According to SOGGA, a (110)-oriented surface of W8Nb2Ta [C2/m, monoclinic] (9.3 Å thick film) has a WF of 3.95 eV. At the HSE level, a (010) thin film of Sc3Sb2Te (~12 Å slab cut parallel to {110} of the cubic parent structure, with Bi occupying the outermost Sb sites) (remark: doubtful) shows a WF of 3.91 eV. At the N12 level, a (010)-oriented surface of AgPdS4 [P2/c, monoclinic] (7.7 Å thick film) shows a WF of 4.99 eV. According to r²SCAN, a (010)-oriented surface of In2Mg [Cm, monoclinic] (10.0 Å thick film) has a WF of 3.75 eV. According to r²SCAN, a (10-10)-oriented surface of Cu6Y2Ca [P6/mmm, hexagonal] (12.5 Å thick film) has a WF of 3.69 eV. According to optB88-vdW, a (100)-oriented surface of IrY2Ge [P21/m, monoclinic] (10.7 Å thick film) has a WF of 3.76 eV. At the GGA-PBEsol level, a (10-10)-oriented surface of In2Hf4BN [P-3m1, trigonal] (5.8 Å thick film) shows a WF of 4.16 eV. According to SG4, the (11-20) surface of YZrB4 [P6/mmm] (8.0 Å film) has a WF of 3.21 eV. At the WC level, a (100)-oriented surface of GaCuPd [I4mm, tetragonal] (7.7 Å thick film) shows a WF of 4.34 eV. According to GGA-PBEsol, a (101)-oriented surface of In5ZnMg4 [P4/mmm, tetragonal] (12.6 Å thick film) has a WF of 3.81 eV. At the HSE level, a (100)-oriented surface of Cu2Mg2Ca [I4/mmm, tetragonal] (6.2 Å thick film) shows a WF of 3.44 eV. At the GGA-PBEsol level, a (100)-oriented surface of NiRhLaSi2 [I-4m2, tetragonal] (6.1 Å thick film) shows a WF of 3.84 eV. According to GGA-PBEsol, a (10-11)-oriented surface of AlYSi2 [P-3m1, trigonal] (13.5 Å thick film) has a WF of 4.25 eV. According to DFT-LDA, a (001) film of Mg5In2Sn2 (about 12 Å thick (on the ordered crystal's own axes)) has a WF of 3.93 eV. According to r2SCAN+rVV10, a (100)-oriented surface of CoTiGe [Pnma, orthorhombic] (12.3 Å thick film) has a WF of 2.92 eV. At the GGA-PBEsol level, a (010)-oriented surface of V2TaN [C2/m, monoclinic] (8.7 Å thick film) shows a WF of 4.43 eV. At the HSE level, a (110)-oriented surface of TcCs2Br6 [Fm-3m, cubic] (11.1 Å thick film) shows a WF of 5.77 eV. According to HISS, a (10-10)-oriented surface of In3Se [R-3m, rhombohedral] (4.5 Å thick film) (remark: doubtful) has a WF of 4.31 eV. According to HSE, a (100) thin film of CoIr3 (thickness ≈ 8 Å, Fe substituted for the outermost Co) (remark: doubtful) has a WF of 5.01 eV. At the r²SCAN level, a (100)-oriented surface of V4N3 [I4/mmm, tetragonal] (8.1 Å thick film) shows a WF of 3.41 eV. According to DFT-LDA, a (001) thin film of NiWSi (ca. 10 Å thick, in the ordered crystal's own setting) has a WF of 4.56 eV. According to r²SCAN, a (11-20)-oriented surface of Al2Co2Ti [R3m, rhombohedral] (6.9 Å thick film) (remark: doubtful) has a WF of 3.81 eV. According to r²SCAN, a (10-10) thin film of InRuLa3 (slab thickness of about 13 Å, indexed in the ordered cell, La atoms nearest the surface replaced with Sc) has a WF of 3.31 eV. At the GGA-PBEsol level, a (001)-oriented surface of Fe4Mn3 [I4/mmm, tetragonal] (9.8 Å thick film) shows a WF of 3.90 eV. At the HSE level, the (100) surface of ZrCoPt2 [I4/mmm] (5.8 Å film) shows a WF of 4.44 eV. According to r²SCAN, the (11-20) surface of BaCaIrGa [R3m] (6.5 Å film) has a WF of 2.67 eV. At the DFT-LDA level, a (111) thin film of Mn3Sb (thickness ≈ 9 Å, Rh substituted for the outermost Mn) shows a WF of 4.71 eV. At the HSE level, a (110)-oriented surface of Ag2PtBa4 [C2/m, monoclinic] (9.0 Å thick film) shows a WF of 2.38 eV. According to SCAN+rVV10, the (100) surface of LaPtAuSi2 [P4/nmm] (6.5 Å film) has a WF of 4.16 eV. According to GGA-PBEsol, the (100) surface of NbRh2Zn [I4/mmm] (8.1 Å film) has a WF of 4.60 eV. According to GGA-PBEsol, a (100)-oriented surface of Ag5MgCa [I-4m2, tetragonal] (3.5 Å thick film) (remark: doubtful) has a WF of 4.29 eV. At the HSE level, a (10-10) thin film of Pt2Fe (thickness ≈ 15 Å, Mn substituted for the outermost Fe) shows a WF of 4.38 eV.